| Formula | Space group | System | Functional | 50% quantile of the κL-weighted phonon frequency distribution for a 100 nm grain size [cm-1] | 90% quantile of the κL-weighted phonon frequency distribution for a 100 nm grain size [cm-1] |
|---|---|---|---|---|---|
| orthorhombic MgAlB14 | - | temperature: 300 K | DFT (r2SCAN) | 211 | 462 |
| ZnPdO3 | R-3 | at 300 K | DFT (r2SCAN) | 88 | 208 |
| TaO(AsO4) | P4/n, No. 85 | temperature: 600 K | DFT (r2SCAN) | 87 | 438 |
| nickelaustinite CaNi(AsO4)(OH) | - | temperature: 600 K | r²SCAN+U | 70 | 149 |
| NbVO4 (niobium vanadium oxide) | C2/m, No. 12 | temperature: 600 K | r²SCAN+U | 107 | 355 |
| Tb2S3 (terbium sulfide) | Pnma, No. 62 | temperature: 600 K | DFT (r2SCAN) | 58 | 136 |
| Ba2YVO6 (barium yttrium vanadium oxide) | Fm-3m, No. 225 | temperature: 300 K | DFT (r2SCAN) | 140 | 226 |
| Mn3AlTe6 | Pm | at 300 K | r²SCAN+rVV10 | 37 | 75 |
| Sr4GaRuO8 (strontium gallium ruthenium oxide) | Cmmm, No. 65 | temperature: 600 K | DFT (r2SCAN) | 78 | 365 |
| LaNiB3O7 | Cmme | at 600 K | r²SCAN+U | 180 | 686 |
| beta-FeSO4 | - | temperature: 300 K | r²SCAN+U | 76 | 205 |
| InSbSe | Cm, No. 8 | temperature: 600 K | r²SCAN+rVV10 | 37 | 73 |
| PdGaF6 (palladium gallium fluoride) | P-1, No. 2 | temperature: 300 K | DFT (r2SCAN) | 77 | 174 |
| Ba2TaWO6 (barium tantalum tungsten oxide) | Fm-3m, No. 225 | temperature: 300 K | r²SCAN+U | 126 | 297 |
| Sr2FeAl3O8 (strontium iron aluminum oxide) | P2_1, No. 4 | temperature: 600 K | r²SCAN+U | 55 | 342 |
| AgScCr2O8 | I-4m2 | at 300 K | DFT (r2SCAN) | 69 | 237 |